Computed values

Within r2SCAN on r2SCAN+rVV10 geometries, the 180-degree domain wall lying in (010) in ferroelectric Pca21 Hf0.929Y0.036Nb0.036O2 (tetragonal pattern in antiphase across the wall, in-register polar layers, local Pbca (space group 61) arrangement, 168-site random-alloy model, one configuration only) (remark: not checked against measurements) is found to have a domain wall energy density of -35 mJ/m². bcc Mo symmetric tilt Σ9 (221)/[1-10] GB with Sn solute (solute on the Mo site 1.1 Å away from the interface plane, boundary area of 0.89 nm² per solute atom) was studied in DFT (r2SCAN) (remark: this method missed its lab check), where its segregation energy from substitutional solution in bulk molybdenum (negative when the solute is bound) equals -0.57 eV. Within DD-PBE0 on HSE06 geometries, a gallium-on-aluminum substitution in corundum (Al2O3) (charge +1, spin 1/2, about C1 symmetry, nucleus: Ga with 5 O at 1.83 to 2.04 Å, part of the defect, 2.4 Å from the atom with the most spin) (remark: the isotropic part lacks core polarization) is found to have an A_iso(⁶⁹Ga) of -59.3 MHz and a ⁶⁹Ga anisotropic hyperfine parameter b (A∥ = a + 2b) of 1.57 MHz. Within ωB97X-D3(BJ), gaseous PdOCl⁻ (triplet, anion of: chlorooxopalladium) is found to have a d(Pd–O) of 1.801 angstrom, a d(Pd–Cl) of 2.311 angstrom and an angle between the Pd–Cl and Pd–O bonds of 180 deg. the gas-phase ligand exchange Rh(C2H4)2(acac) + Al(CH3)3 → Rh(C2H4)2(CH3) + Al(acac)(CH3)2 (acac: acetylacetonate) was studied in r2SCAN-D4//ωB97X-D3(BJ) (remark: not checked against measurements), where its reaction enthalpy ΔHr (298 K) equals -89.0 kJ/mol. Within r2SCAN+rVV10, the reaction [C5HF6O2]* + RuO4 → [C5HF6O2]O2RuO2* at a full inhibitor layer of hexafluoroacetylacetone (enol) (bound by Hhfac + NH2* → C5HO2F6* + NH3; 1.7 per nm²), less one molecule per cell, on amorphous Si3N4 with 4.3 NH2 and 4.3 NH per nm² (1.16 nm² cell) (remark: not checked against measurements; its edge-sharing tetrahedra may be unusually reactive; one patch of a glass that a learned potential made; the slab has a lower form) is found to have a ΔETS (vs. separated reactants) of -0.08 eV, an activation energy Ea referenced to the adsorbed state of 0.71 eV and a reaction energy from the separated reactants to the adsorbed products of -1.50 eV. polar orthorhombic (Pca21) HfO2 with Sn on 12.5% of the cation sites (stress-free, one quasi-random Hf28Sn4O64 cell) was studied in HSE06 on r2SCAN+rVV10 geometries (remark: not checked against measurements), where its theoretical VBM–CBM gap (counting any defect levels) equals 5.52 eV. the aqueous cleavage of the Ge-S bond of Ge(OH)3-SGeH3 (a cluster model of sulfur-passivated germanium) by H3PO4 (3 extra explicit H2O, [etchant] = 1 M, second alternative to the lowest path found, associative) was studied in LC-ωPBE-D3(BJ)/SMD//B3LYP-D4 (remark: this method missed its lab check), where its ΔG‡ at 25 °C (maximum rise in G from the reactants or any prior minimum) equals 95.9 kJ/mol. Within HSE06 on r2SCAN+rVV10 geometries, GaN (wurtzite), Sc content 41.7% of cation sites (ε = -1% (biaxial), (0001) film, Ga28Sc20N48 SQS supercell, collective wurtzite-to-wurtzite inversion via the layered-hexagonal geometry) is found to have a theoretical VBM–CBM gap (at the transition state) of 3.12 eV. Within PBEsol ΔSCF on r2SCAN geometries, the complex formed by a nitrogen-on-oxygen substitution and a phosphorus-on-silicon substitution in α-quartz SiO2 in #154 (charge 0, atom: N with 1 P at 1.52 Å and 1 Si at 1.65 Å, part of the defect) (remark: such values missed their lab check) is found to have a N 1s XPS chemical shift vs. N on the O site (q = -1) of 2.43 eV. Within r2SCAN+rVV10, the band of the N-H stretch of NH bonded to Al and Hf (one mode per cell) at the reacting site after the step N-H* + Hf(NEtMe)4 → N-Hf(NEtMe)3* + HNEtMe on AlN(10-10) with 1 ML NH2 atop surface Al and 1 ML H atop surface N (one per site) (0.9 nm² per periodic cell) (remark: not checked against measurements; noisy force constants; the product may have lower forms) is found to have an IR intensity per cell with the field normal to the surface of 0.6 km/mol. Within hybrid DFT (HSE06), substitutional Cl at the O site in amorphous InGaZnO4 quenched at 270 K/ps (former O site (originally 3 × Zn at 1.89/1.95/2.10 Å, 1 × In at 2.17 Å), EF at CB edge, vs. 1/2 Cl2 and 1/2 O2) (remark: a learned potential made the glass; not checked against measurements; one site in one model; includes a lasting rearrangement of the glass) is found to have a formation energy in charge state +1 of 0.81 eV and a formation energy in charge state -1 of 1.51 eV.